[r2SCAN+rVV10] adsorbate-free Nb(110), reaction TiCl4 → TiCl3* + Cl* (dissociative adsorption), lateral cell area of 1.23 nm² (remark: this method missed its lab check on barriers; no saddle was found; the barrier from the intact adsorbed state is unknown): activation energy from the start of the reaction path = 0.00 eV
[B2GP-PLYP-D3(BJ)//ωB97X-D3(BJ)] gas-phase dissociative electron attachment e⁻ + CoCp(C2Me2)(CO) → Co(C2Me2)(CO)⁻ + Cp, C2Me2: 2-butyne (remark: not checked against measurements; the double hybrid and the other functionals disagree; a ground state's spin is unsure; spin-contaminated): 0 K thermochemical threshold energy = 4.32 eV